DFT results

## SrTiO3 with the perovskite structure, (001) film at +0.5% biaxial strain, space group Ima2, pseudocubic axes a ≤ b
LDA results
remark: the same calculation in r2SCAN+rVV10 missed its lab check; the cell is polar, so this may be a frozen ferroelectric's response; its symmetry isn't settled; r2SCAN+rVV10 missed a lab check of how strain shifts anatase's soft mode; omits the quantum motion that keeps real SrTiO3 non-polar
a-axis soft-mode frequency: -23 cm⁻¹
soft-mode frequency (E ∥ b): -23 cm⁻¹
polar soft-mode frequency ωSM along c: 48 cm⁻¹
soft-mode dielectric strength normalised to the sum over all polar phonons (E ∥ a): 0.37
relative weight of the soft mode in the phonon part of the permittivity (E ∥ b): 0.37
ratio of the soft-mode dielectric strength to the ionic permittivity along c: 0.14

## amorphous 1:3:6 indium-gallium-zinc oxide, Zn atom (bonded to 4 O; 3.88 Å from the defect) at interstitial H (charge -1; as H on metal; nearest metals Zn at 1.6 Å, Zn at 1.6 Å, In at 2.7 Å, Zn at 3.1 Å and Zn at 3.2 Å)
r2SCAN results
remark: not checked against measurements; a learned potential made the glass; usually not the lowest form at this charge; includes a lasting rearrangement of the glass; without the cell's charged background, about 0.2 eV higher per unit of positive charge; with the core hole its sign may differ
initial-state Zn 1s binding energy relative to the average for zinc in the defect-free film: -0.09 eV
change in the atom's initial-state Zn 1s binding energy on introducing the defect: 0.08 eV

## O vacancy near the amorphous SiO2/amorphous InGaZnO4 interface, 0.7 Å into the amorphous InGaZnO4 from interface 2, total charge +2, reaction: H in the O vacancy + H on a nearby anion → the vacancy + H2
r2SCAN results
remark: one path at one site in one model; may include a change elsewhere in the stack; only H's modes are counted, with one too many at the saddle; not checked against measurements
ZPE correction to Ea,fwd with ordinary hydrogen (protium): -0.138 eV
zero-point energy correction to the forward activation energy, with deuterium: -0.098 eV
zero-point energy correction to the reverse barrier for hydrogen: -0.038 eV
zero-point energy correction to the reverse barrier for deuterium: -0.027 eV
zero-point energy correction to the reaction energy, with hydrogen: -0.100 eV
ZPE correction to the reaction energy (D): -0.071 eV

## gaseous Mg(NH2)(OtBu), name: amido(tert-butoxo)magnesium
PBE0-D3(BJ)//ωB97X-D3(BJ) results
remark: not checked against measurements
VIE: 8.35 eV
adiabatic ionisation potential (AIP) for forming the rearranged cation: 8.36 eV
AEA: 0.42 eV
VDE of the anion: 1.18 eV